| Crystal | Space group | Functional | Result | lab value |
|---|---|---|---|---|
| Mg1 S1 | Pmmn, No. 59 | r2SCAN meta-GGA | energy above the convex hull 103 meV per atom; E_coh 3.91 eV/atom; crystal density 1.92 g cm⁻³ | Mg1 S1 (Fm-3m): cohesive energy 739 kJ/mol (heats of formation); Mg1 S1 (cubic, Fm-3m): density 2.68 g/cm³ (298 K) |
| C₁₇H₁₆OS | P1̄, No. 2 | r2SCAN+rVV10 | conduction-band effective mass at 6° from the a axis 2.5 m_0; electron effective mass along a direction 12° from [011] 16 m_0; electron effective mass along a direction 14° from [011̄] 39 m_0 | - |
| As1 O3 Y1 | R3̄, No. 148 | r2SCAN+rVV10 | effective hole mass parallel to the ab plane 6.7 m_0; m*h,∥c 8.7 m_0 | - |
| Nb2Co3Ni3 | Pmmm | r2SCAN meta-GGA | shear modulus G 115 GPa; modulus of elasticity 296 GPa; Poisson's ratio ν 0.28; crystal density 9.41 g cm⁻³; bulk modulus B 227 GPa; AU 0.37 | - |
| Cr1 F1 Fe1 O4 | C2/c, No. 15 | HSE06 hybrid DFT | theoretical Eg^dir 3.30 eV | - |
| Fe1 Li1 Mo3 O12 Rb2 | Pnma, No. 62 | HSE06 hybrid DFT | maximum absolute local magnetic moment on Fe (atomic-sphere integration) 4.05 μB | - |
| C₁₀H₁₇NO₅S | P1̄, No. 2 | HSE06 hybrid DFT | theoretical band gap 6.3 eV | - |
| Ag3 Ga2 La3 | Cmcm, No. 63 | r2SCAN meta-GGA | interband ε2 at 0.5 eV 67; interband ε2 at 0.75 eV 58; interband ε2 at 1 eV 42; interband ε2 at 1.25 eV 30; interband ε2 at 1.5 eV 22; interband ε2 at 2 eV 15 | - |